Simulation summary

When RhSe2 [Pnma, No. 62] is calculated with HSE06, the computed energy gap is 0.31 eV. As measured, it has an optical gap of 0.6 eV (IrSe2 structure, polycrystal, n-type).
When BiNiCrO5 [P-1] is calculated with HSE06, the computed energy gap is 1.99 eV.
When LiURuO6 [P-31c, No. 163] is calculated with HSE06, the computed energy gap is 2.22 eV.
When Sr3Mg2Cu2As4 [P-3m1] is calculated with HSE06, the computed energy gap is 1.00 eV.
We ran HSE06 on eakerite (Ca2Al2SnSi6O18(OH)2·2H2O) and found that its computed energy gap is 6.42 eV.
When Hf2ZrFe4As4 [Pm, No. 6] is calculated with HSE06, the computed energy gap is 0.00 eV.
We ran HSE06 on TlUTe2Cl [P21/m, No. 11] and found that its computed energy gap is 1.68 eV.
We ran HSE06 on La6P2TeSe3 [C2/m] and found that its computed energy gap is 0.00 eV.
When BaNd2BeO5 [P21/c, No. 14] is calculated with HSE06 (remark: 4f levels left out), the computed energy gap is 5.41 eV.
We ran r2SCAN on Sr2Au6Sn3 [P-62m, No. 189] and found that its computed energy gap is 0.00 eV.
We ran HSE06 on PbCdOS [P63mc, No. 186] and found that its computed energy gap is 2.73 eV.
We ran HSE06 on BaAg2SnTe4 [I222] and found that its computed energy gap is 0.00 eV.
When HfS2 [Fd-3m, No. 227] is calculated with HSE06, the computed energy gap is 1.43 eV. As measured, HfS2 (hexagonal) has a band gap of 2.0 eV (indirect).
When Cs2U3TaO12 [C2/m, No. 12] is calculated with HSE06, the computed energy gap is 2.86 eV.
We ran HSE06 on Ta2WSe6 [C2/m, No. 12] and found that its computed energy gap is 0.00 eV.
We ran HSE06 on BaIn2As2O7 [R32, No. 155] and found that its computed energy gap is 4.35 eV.
We ran r²SCAN+rVV10 on KPaSe2S [P4/mmm, No. 123] and found that its computed energy gap is 1.09 eV.
When CaCe2S2F4 [I4/mmm, No. 139] is calculated with HSE06, the computed energy gap is 2.19 eV.
We ran HSE06 on C13H17NO3 [P-1, No. 2] and found that its computed energy gap is 3.85 eV.
When HfNi9Ge2 [P4/mmm, No. 123] is calculated with r2SCAN, the computed energy gap is 0.00 eV.
We ran r2SCAN on Sc3Mg3PdGe2 [P-62m, No. 189] and found that its computed energy gap is 0.00 eV.
We ran HSE06 on LiAgF6 [R-3, No. 148] and found that its computed energy gap is 3.40 eV.
We ran HSE06 on Rb2CdH4 [Pnma, No. 62] and found that its computed energy gap is 4.87 eV.
When Ca2CrRhO6 [P21/c, No. 14] is calculated with HSE06, the computed energy gap is 0.68 eV.